When a freestanding 2.35 nm thick membrane with (10-10) surface orientation, made of ruthenium [P63/mmc] (20-atomic-layer slab, Ru termination on both sides, each cut 0.78 Å above the adjacent layer, 300 K, current ∥ [0001]) is calculated with DFT-r2SCAN (remark: not checked against measurements; magnetic here, unlike the bulk, perhaps spuriously; functionals differ widely on its moments), the ballistic conductance per unit width at E − EF = -0.2 eV is 36.2 G₀/nm, the ballistic conductance per unit width at E − EF = -0.1 eV is 34.0 G₀/nm, the ballistic conductance per unit width at E − EF = +0.1 eV is 32.2 G₀/nm and the ballistic conductance per unit width at E − EF = +0.2 eV is 31.9 G₀/nm.
We ran HSE06 on r²SCAN geometries on an In atom (bonded to 5 O at 2.01 to 2.36 Å) in InGaZnO4 (amorphous) (quenched structure 4, no defects) (remark: such values missed their lab check, which had only other elements; a learned potential made the glass) and found that its C_Q(¹¹⁵In) is -269 MHz.
When the reaction O-H* + Hf(NEtMe)4 → O-Hf(NEtMe)3* + HNEtMe (first ligand exchange) on hydroxylated bixbyite In2O3(111), OH_br density = 3.4 nm⁻² (br = bridging) (periodic surface cell, 1.78 nm²) is calculated with RPBE//r²SCAN+rVV10 (remark: r2SCAN+rVV10 missed its lab check on barriers; a barrierless path may exist), the ΔE‡ (from the adsorbed state) is 0.10 eV, the apparent activation energy (TS relative to the separated reactants) is 1.15 eV, the activation energy of the reverse reaction starting from the adsorbed products is 0.43 eV and the overall kinetic barrier for reaction and desorption (largest cumulative climb between any state and a later one) is 1.15 eV.
When NHNH_ads on molybdenum (110) is calculated with RPBE//rev-vdW-DF2 (remark: the same calculation in rev-vdW-DF2 missed its lab check on binding energies), the harmonic ΔG_ads at 200 °C, 10 Pa is -1.46 eV, the harmonic ΔG_ads at 300 °C, 10 Pa is -1.20 eV and the harmonic ΔG_ads at 400 °C, 10 Pa is -0.94 eV.
We ran r²SCAN+rVV10 on the reaction Si* + TaCl5(g) → [1 Ta in Si's place, with 1 Cl adsorbed]* + SiCl4(g) at a top Si atom (originally bonded to 4 O) on amorphous SiO2 with 1.4 free OH per nm² (1.45 nm^2 surface supercell) (remark: not checked against measurements; one patch of a glass that a learned potential made; the site is in a strained three-membered ring; the surface is metastable, as it has a lower form) and found that its conversion energy ΔE_conv is -0.25 eV.
We ran ωB97M-V without VV10//ωB97X-D3(BJ) on gaseous InH2(OH2) (name: aquadihydridoindium) (remark: not checked against measurements) and found that its average static electronic dipole polarizability is 8.85 Å³.
When a single Ru adatom on the Co(0001) surface alloy with 25 at.% Ir in the outermost layer is calculated with transition-state theory on RPBE (remark: not checked against measurements; the added element's arrangement is assumed), the Γ_hop per path in the easiest direction at 25 °C is 3.6e+06 s⁻¹, the Γ_hop per path in the easiest direction at 100 °C is 5e+07 s⁻¹, the Γ_hop per path in the easiest direction at 250 °C is 1e+09 s⁻¹ and the Γ_hop per path in the easiest direction at 400 °C is 5.3e+09 s⁻¹.
When TiN(100) slab, initially bare, with F surface coverage of 16.8 atoms per square nanometre (0.71 nm^2 surface supercell) is calculated with r²SCAN+rVV10 (remark: a rebuilt layer, which a real surface needn't reach; from a provisional projection; the slab may be too thin), the initial-state average ICOHP of the back bonds to N left unbroken, for surface Ti that gains 1 added F neighbors is -3.36 eV and the mean ICOHP of remaining titanium–nitrogen back bonds after the modification at surface Ti attached to 1 added F is -3.37 eV.